Computed values

| Formula | Case | Functional | Remark | Result |
|---|---|---|---|---|
| gaseous Ta(allyl)Cl4 | - | PBE0-D3(BJ) | - | molecular dipole moment 2.84 D; ε<sub>HOMO</sub> -7.56 eV; calculated HOMO-LUMO separation 4.16 eV; zero-point vibrational energy 199.8 kJ mol⁻¹; standard molar entropy at 298 K 458 J/(mol K); calculated harmonic wavenumber of the strongest IR absorption band 372 cm-1 |
| amorphous InGaZnO<sub>4</sub> quenched at 270 K/ps | In atom (neighbours O at 2.03, 2.07, 2.11, 2.32 and 2.49 Å; nearest metal Zn at 3.14 Å; 4.53 Å from the defect) at an O vacancy (charge +1; the missing O was bonded to 1 In and 2 Zn; nearest metals Zn at 1.7 Å, In at 1.9 Å, Zn at 2.3 Å, In at 3.3 Å and Zn at 3.3 Å) | LAK on r²SCAN geometries | a learned potential made the glass; it may ionize in a larger cell; this form is never the stable one in HSE06 | site-projected s spin magnetisation (PAW sphere) 0.002 electrons; atomic p spin population (PAW sphere) 0.000 electrons; atomic d spin population ρ<sub>d</sub> within the PAW radius 0.000 electrons |
| a-TiO<sub>2</sub> with a surface OH coverage of 4.1 per nm² | reaction O-H* + Ti(NMe2)4 → O-Ti(NMe2)3* + HNMe2 (Ti(NMe2)4 = tetrakis(dimethylamido)titanium) at a full inhibitor layer of (dimethylamino)trimethylsilane (bound by SiMe3(NMe2) + H* → SiC3H9* + C2H7N; 3.4 per nm²), less one molecule per cell,, A = 1.46 nm² per cell | r²SCAN+rVV10 | one patch of a glass that a learned potential made | interatomic distance between the reacting hydrogen and nitrogen atoms at the transition state 1.42 Å; interatomic distance between the reacting titanium and oxygen atoms at the transition state 3.85 Å; interatomic distance between the reacting oxygen and hydrogen atoms at the transition state 1.12 Å; interatomic distance between the reacting titanium and nitrogen atoms at the transition state 2.04 Å |
| Pt(PF<sub>3</sub>)<sub>2</sub>* on Si-terminated PtSi(011) (setting with b < a < c) | - | rev-vdW-DF2 | - | sum of net atomic Bader charges over the adsorbate -0.45 e; work function change upon adsorption at one adsorbate per 1.58 nm² -0.07 eV; highest harmonic vibrational frequency of the adsorbate 859 cm-1 |
| polar orthorhombic (Pca21) ZrO<sub>2</sub> with Sr on 3.12% of the cation sites and compensating vacancies on 1.56% of the O sites | 0 GPa, one Zr<sub>31</sub>SrO<sub>63</sub> quasirandom supercell, spatially uniform +P to −P switching, tetragonal pathway | r²SCAN+rVV10 | this method missed its lab check; real films switch at far lower fields | ideal coercive field from the steepest point of the switching energy profile, forward 8.3 MV/cm; intrinsic coercive field from the maximum slope of the switching path, backward 4.5 MV/cm |
| baddeleyite-type HfO<sub>2</sub> | Ag in an interstitial position, spin magnetic moments of 0 and 1 μB in charge states +1 and 0, respectively | DD-r²SCAN | one charge is never the lowest (negative U) | E(+/0) - E<sub>VBM</sub> 5.52 eV; E<sub>CBM</sub> - E(+/0) 1.06 eV |
| dissociation of Sn(SH)⁻ into Sn⁻ and SH in the gas phase | - | ωB97M-V//ωB97X-D3(BJ) | not checked against measurements | ΔE<sub>diss</sub>(0 K) 2.97 eV |
| β-Si<sub>3</sub>N<sub>4</sub> | Ti in an interstitial position, net spin moment: 2 μB for charge 0, 1 μB for charge -1, metastable defect configuration for charge 0 | DD-r²SCAN | one charge is never the lowest (negative U); such values missed their lab check | emission FWHM at 0 K for electron capture in charge state 0 0.44 eV; full width at half maximum of the emission band at 0 K for hole capture at charge -1 0.52 eV |
| gas-phase dissociation InCl3(NHMe2) → InCl3 + HNMe2 | - | ωB97M-V//ωB97X-D3(BJ) | not checked against measurements | energy required to break the bond at T = 0 K 1.51 eV |
| V_O near the interfaces of SiO<sub>2</sub> on the two polar faces of 4H-SiC | 0.4 Å into the amorphous SiO2 from interface 2, the C face, (000-1), of 4H-SiC against SiO2, total charge +1, reaction: among the atoms of Si-H-C, a step that breaks C-H and forms C-Si and O-H | HSE06 + transition-state theory with a kT/h prefactor | one path at one site in one model; a more direct path may be much lower; the products have a lower arrangement; not checked against measurements | log10 of the reverse-reaction rate per second with zero-point vibrational energy correction, 125 °C 10.0; log10 of the reverse-reaction rate per second with zero-point vibrational energy correction, 400 °C 11.4 |
| the gas-phase reaction MoOCl3 + NH3 → MoOCl2(NH2) + HCl | - | PBE0-D3(BJ) | - | absolute value of the TS imaginary frequency 219 cm-1; breaking N-H bond length in the transition state 1.830 Å; breaking Mo-Cl bond length in the transition state 2.786 Å; TS Cl-H bond distance (bond being made) 1.329 Å; TS Mo-N bond distance (bond being made) 1.993 Å |
| N on O's site in amorphous In-Ga-Zn oxide (In:Ga:Zn = 2:3:1) | at an O site originally bonded to Ga at 1.91 Å, Zn at 1.95 Å, Zn at 1.98 Å, In at 2.20 Å, Fermi level at the conduction band minimum, against ½N2 and ½O2 | HISS | a learned potential made the glass; not checked against measurements, and a related check on crystals missed; one site in one model; includes a lasting rearrangement of the glass | E^f (q = +1) 6.27 eV |
| low-cristobalite SiO<sub>2</sub>(101) carrying 4.9 single silanol (≡Si–OH) sites per nm² | etch step (*O)3Ge(OH) + HF(g) + H2O(g) → (*O)3GeF + H2O(g) + H2O(g) (HF replacing OH, with H2O as the proton's relay; Ge in place of the reacting Si atom), simulation cell of 1.63 nm² | r²SCAN+rVV10 | - | ΔZPE‡ (relative to the adsorbed state) -0.05 eV; change in zero-point energy from the separated reactants to the transition state 0.14 eV; zero-point energy correction to the co-adsorption energy of the two reactant molecules 0.19 eV; zero-point energy correction to the reaction energy from separated reactants to separated products 0.01 eV |
| an adlayer of CH3O on Al/Rh-terminated RhAl(110) | 1.01 nm² cell | rev-vdW-DF2 | not checked against measurements; the surface itself rearranges; at best metastable in rev-vdW-DF2; may be far too high, as forms that rebuild the surface were set aside | Ē_f per adsorbate (θ = 12.9 nm⁻², zero of energy: CH<sub>4</sub>(g), H<sub>2</sub>O(g), H<sub>2</sub>(g)) 1.00 eV |
| Si3Ge (P-4m2) with Sb on 0.694% of the Si sites (2.5×10²⁰ cm⁻³) | ordered alloy, periodic array of neutral dopants, site beside 2 Si and 2 Ge, at the undoped r2SCAN lattice, site symmetry mm2, no spin-orbit coupling | DFT (r2SCAN) | not checked against measurements; another form is close in energy, and other methods may prefer it | Fermi level relative to the conduction band minimum in the rigid-band model of the undoped host with the same number of electrons 0.253 eV; rigid-band DOS at E<sub>F</sub> of the host at the same n-type carrier concentration 2.5e+21 per eV per cm³ |
| gas-phase electron-impact dissociative ionization e + WCl<sub>5</sub> → WCl<sub>4</sub>⁺ + Cl + 2e | - | B2GP-PLYP-D3(BJ)//ωB97X-D3(BJ) | not checked against measurements | thermochemical threshold at 0 K 10.85 eV |